surface reaction CHCHC* → CHC* + CH* on tetragonal MoSi2(110) (Mo/Si termination) by optB88-vdW//rev-vdW-DF2 (remark: the same calculation in rev-vdW-DF2 missed its lab check) → transition-state energy relative to the adsorbed reactant 2.04 eV
W2C (P-31m), beryllium diffusion by exchange with a vacancy, W-site substitutional–vacancy pair, vacancy also on the W site by DFT (r2SCAN) → Bader atomic charge of beryllium in the transition-state configuration 1.62 e, m_Be at the TS 0 μB, saddle-point relaxation volume -8.1 Å³, minimum Be-C distance at the transition state 1.91 angstrom, minimum Be-W distance at the transition state 2.44 angstrom
amorphous In-Ga-Zn oxide (In:Ga:Zn = 10:1:1), O atom (bonded to 3 In; 3.06 Å from the defect) at interstitial H (charge -1; as a hydroxyl; nearest metals In at 2.7 Å, In at 2.8 Å, In at 2.8 Å, In at 3.0 Å and In at 3.0 Å) by LAK on r2SCAN geometries (remark: such values missed their lab check; a learned potential made the glass; metals trap two of the electrons, and in HSE06 such forms are almost never as stable as charge +1; includes a lasting rearrangement of the glass) → ¹⁷O quadrupolar coupling constant C_Q 4.40 MHz
bare Al(111), ordered monolayer of the thiol C12H10S (R-SH → RS* + ½ H2, R = biphenyl-4-yl), 3.63 molecules per nm², 1 per cell by rev-vdW-DF2 (remark: this kind of calculation missed its lab check) → monolayer thickness (top atom of the uncoated surface to top atom of the molecules, excluding H) 8.4 angstrom
wurtzite GaN (P63mc), Si on N's site, neutral, 1 unpaired electron by DFT (PBEsol) (remark: from a small supercell, whose images affect the defect strongly) → shortest Si–Ga interatomic distance 2.21 angstrom, radial force constant of the shortest Si–Ga pair 13.3 eV/Å², interatomic distance r_Si–Ga (2nd nearest Ga) 2.21 angstrom, radial Si–Ga force constant k_r (2nd closest neighbouring Ga atom) 12.1 eV/Å², interatomic distance r(Si–Ga) to the 3rd closest Ga atom 2.22 angstrom, Si–Ga stretching force constant for the 3rd nearest Ga atom 11.2 eV/Å²
dissociation of adsorbed cyclo[CH(SiCl)CHCHCHCH] into cyclo[CH(Si)CHCHCHCH]* and Cl* on Si/Ti-terminated Ti5Si3(0001) by RPBE//rev-vdW-DF2 (remark: not checked against measurements; the program warned about an electronic state) → energy of reaction with all species adsorbed separately -1.14 eV
amorphous indium gallium oxide with an atomic In:Ga ratio of 1:2, O atom (bonded to 2 In and 2 Ga; 3.08 Å from the defect) at interstitial H (charge -1; as a hydroxyl; nearest metals Ga at 2.5 Å, Ga at 2.6 Å, In at 2.8 Å, In at 3.0 Å and In at 3.1 Å) by DFT (r2SCAN) (remark: such values missed their lab check; a learned potential made the glass; metals trap two of the electrons, and in HSE06 such forms are almost never as stable as charge +1; includes a lasting rearrangement of the glass) → ¹⁷O quadrupolar coupling constant C_Q 1.72 MHz, quadrupolar asymmetry 0.75
Ru (P63/mmc), N-S pair (interstitial N and S on Ru's site), 96-site supercell, 2.53 Å apart, sharing no host neighbours, N beside 5 Ru by PBEsol on rescaled r2SCAN geometries (remark: not checked against measurements; the interaction reaches far, so further shells and periodic images may matter) → binding energy (positive for attraction) 0.939 eV